Calculated properties

barium nickel oxide (Ba3NiO4) (space group R-3c, No. 167), +1% biaxial strain in the (0001) plane, other dimensions held | PBEsol+DMFT | computed bandgap energy: 3.17 eV
lead cadmium tin sulfide (Pb2CdSnS4) (space group P4mm, No. 99) | r²SCAN | cell length a: 4.139 Å | unit cell dimension c: 11.59 Å | volumetric mass density: 6.469 g/cm³ | average nearest-neighbor distance: 2.738 Å
TiMnCo6 (space group P4/mmm) | BEEF-vdW (remark: doubtful) | DOS near EF (about ±0.2 eV): 1.383 states/eV per atom | spin polarisation in the vicinity of the Fermi level: -39.85 % | largest single-site spin moment (m_max): 2.868 μB
hafnium iridium silicide (HfIrSi5) (space group P4/mmm, No. 123) | optB88-vdW (remark: doubtful: it includes the strain energy of another functional's geometry) | enthalpy of formation: 0.13 eV/atom
WSb2 (space group Pnnm) | LAK | enthalpy of formation: 0.52 eV/atom
intermetallic Ir8Pt (space group I4/mmm, No. 139) | PET-OMat-S (machine-learned potential) (remark: without LO-TO splitting) | highest Γ-point phonon frequency: 185 cm⁻¹
sodium tin arsenide (NaSn2As2) (space group R-3m, No. 166), +0.75% uniaxial strain along [1-100] | rev-vdW-DF2 | DOS near EF (about ±0.2 eV): 0.335 states/eV per atom
CeCO (space group C2/m, No. 12) | optPBE-vdW | DOS near EF (about ±0.2 eV): 2.280 states/eV per atom
Sn3HfS3Se5 (space group P3m1, No. 156), -1% biaxial strain in the (0001) plane | r2SCANh | strong optical absorption onset E_onset at 10 μm⁻¹: 2.597 eV | optical reflectivity at a wavelength of 589 nm: 28.37 % | index of refraction at 589 nm: 3.279 | extinction coefficient k at 589 nm: 0.055 | index of refraction at 193 nm: 2.541 | extinction coefficient k at 193 nm: 2.236
C4Cl4S3 (space group P-1), at 4.5 GPa | CAM-B3LYP | computed Eg^dir: 5.800 eV
intermetallic Nb7Pt (space group R-3m, No. 166) | SevenNet-l3i5 (machine-learned potential) | volume: 18.1 Å³ per atom
ordered Ga0.2Al0.8Sb0.4As0.6 (space group I-4m2, No. 119) | MACE-MPA-0 (machine-learned potential) | enthalpy of formation: -0.33 eV/atom
CsCl-type CsBr (space group Pm-3m), -2.4% biaxial strain in the (110) plane | HSE | computed Eg^dir: 5.573 eV | E(ε) − E(0): 4.180 meV/atom | mean in-plane stress σ∥ (positive = tensile): -0.709 GPa [expt.: unstrained CsBr (Pm-3m): band gap 7.3 eV]
Pd2Co3Pt2Ni (space group I-4m2) | GGA-PBEsol | volume: 12.8 Å³ per atom
ytterbium indium oxide (YbIn2O4) (space group C2/m, No. 12), +1.5% shear strain between [0001] and [1-100] | GGA-PBEsol (remark: doubtful: it relaxed to a cell whose proportions differ from the given one's by over 8%) | effective mass of electrons: 0.20 m_e
ordered In0.25Ga0.75TlSe2 (space group P3m1, No. 156), +0.5% biaxial strain in the (0001) plane | r2SCAN+D3(BJ) (remark: doubtful: the gap is so narrow that the bands may be crossed or inverted) | computed bandgap energy: 0.08 eV
Pt4Co4Ge (space group I4/mmm) | GGA-PBEsol | DOS near EF (about ±0.2 eV): 1.060 states/eV per atom | spin polarisation in the vicinity of the Fermi level: -60.35 % | largest single-site spin moment (m_max): 1.653 μB | μ_orb of the most magnetic element: 0.056 μB | VRH shear modulus G: 93.09 GPa | E_VRH: 246.0 GPa
C3H5NTe2 (space group P-1, No. 2) | DFT-LDA (remark: doubtful) | orientationally averaged effective hole mass (harmonic average): 1.217 m_e
tantalum niobium molybdenum carbide (TaNb2MoC4) (space group Cm, No. 8) | HSEsol | computed bandgap energy: 0.00 eV
chromium vanadium molybdenum nitride (CrV2MoN4) (space group P3m1, No. 156), P3m1 order with 4% unlike pairs | GGA-PBEsol | enthalpy of formation: -1.02 eV/atom
hafnium tantalum vanadium oxide (HfTaV2O6) (space group R3, No. 146), at 15 GPa | HSE | largest single-site spin moment (m_max): 2.425 μB
Pu2InGe (space group P4/mmm) | PET-OMat-S (machine-learned potential) (remark: not the ground state) | volume: 23.5 Å³ per atom
yttrium manganese boride (YMn2B2) (space group I4/mmm, No. 139) | LDA+SOC | net magnetic moment μ: 0.29 μB/atom
W2Mo2P5As3 (space group Cm), at 3 GPa | GGA-PBEsol | volume: 15.1 Å³ per atom